DFT results

| crystal | symmetry | case | functional | quadrupole coupling eQVzz/h of ⁷⁵As [MHz] | net spin on the atom (in its Voronoi cell) [electrons] |
|---|---|---|---|---|---|
| zinc blende AsGa | #216 | pair made of Si incorporated on the Ga sublattice and a Ga-site vacancy, charge -1, spin 1/2, about C1 symmetry, nucleus: As with 4 Ga at 2.45 to 2.47 Å, 4.09 Å from the atom with the most spin | DD-PBE0 on HSE06 geometries | 9.64 | 0.034 |